Task: estimate the PBE+D3(BJ) result for bismuth sulfide [C2/m].
Answer: mean distance between the Bi site and its first-shell neighbors 2.794 Å

Q: What does r²SCAN give for InBSb2 [Cm]?
A: The density of states N(E) averaged over approximately E_F ± 0.2 eV is 0.418 states/eV per atom.

Task: estimate the PBE+U result for FeMnO5Rb6 [Cm].
Answer: magnetic moment per atom 0.1 Bohr magnetons per atom

Task: estimate the MACE-MPA-0+D3(BJ) (machine-learned potential) result for WS2 [P63/mmc] (-2.4% uniaxial strain along [11-20]).
Answer: strain energy per atom 8.614 meV/atom and longitudinal stress in uniaxial tension (+) or compression (−) -6.544 GPa

Q: What does r²SCAN give for C3Si2Ta [P3m1] ((0001) biaxial strain, ε = -2.4%)?
A: The lattice parameter a is 3.096 Å, the c is 16.18 Å, the D_calc is 6.756 g/cm3, the mean nearest-neighbour (NN) spacing is 1.921 Å, the shortest bond length from Ta to its first coordination sphere is 2.025 Å and the largest Ta–ligand distance in the first coordination shell is 2.158 Å.

Q: What does SCAN give for W4S5Se3 [Pm] (+3% biaxial strain in the (001) plane)?
A: The directional harmonic mean hole mass ⟨1/m_h*⟩⁻¹ is 0.648 m0.

Task: estimate the GGA-PBE result for a 2D sheet of CdS3Si (remark: doubtful).
Answer: work function φ 5.0 eV

Q: What does rev-vdW-DF2 give for Sc2Ge2Te5 [P-3m1] (at 8 GPa)?
A: The lattice parameter a is 3.976 Å, the c is 16.26 Å, the D_calc is 6.515 g/cm3, the mean nearest-neighbour (NN) spacing is 2.819 Å, the shortest bond length from Sc to its first coordination sphere is 2.773 Å and the largest Sc–ligand distance in the first coordination shell is 2.936 Å.

Task: estimate the GGA-PBE result for ordered Al1.5Ga0.5NAs [Fmm2].
Answer: largest Ga–ligand distance in the first coordination shell 2.394 Å

Q: What does PBE+D3(BJ) give for HfSn3S2Se6 [P3m1] (+0.8% biaxial strain in the (0001) plane)?
A: The strain energy per atom is 1.269 meV/atom and the mean in-plane normal stress in the tension-positive convention is 1.028 GPa.

Q: What does HSE06@PBE give for a 2D sheet of hafnium nitride bromide?
A: The ionization energy is 6.8 eV.

Task: estimate the GGA-PBEsol result for Ga7N2P5 [R3m] ((0001) in-plane biaxial strain of +1.5%, no out-of-plane cell relaxation).
Answer: strain energy per atom 5.345 meV/atom and mean in-plane normal stress in the tension-positive convention 3.220 GPa

Q: What does GGA-PBEsol give for HfO6RuSr2 [I4/m] ((100) biaxial strain, ε = -2%)?
A: The density of states N(E) averaged over approximately E_F ± 0.2 eV is 0.265 states/eV per atom, the degree of spin polarisation around E_F is -86.26 %, the maximum local spin moment is 1.374 Bohr magnetons, the strain energy per atom is 11.46 meV/atom and the mean in-plane normal stress in the tension-positive convention is -7.223 GPa.

Q: What does GGA-PBEsol give for CuTa [P4/mmm]?
A: The formation energy is 0.1 eV per atom.

Q: What does r2SCAN+D3(BJ) give for MoSeTe [P-6m2]?
A: The directional harmonic mean hole mass ⟨1/m_h*⟩⁻¹ is 0.983 m0, the isotropic shear modulus μ (Hill approximation) is 33.80 GPa, the polycrystalline Young's modulus (Hill) is 81.53 GPa, the elastic stiffness c11 is 157.4 GPa and the elastic stiffness c12 is 37.22 GPa.

Task: estimate the GGA-PBE result for zinc metasilicate [R32] (remark: doubtful).
Answer: directional harmonic mean hole mass ⟨1/m_h*⟩⁻¹ 1.295 m0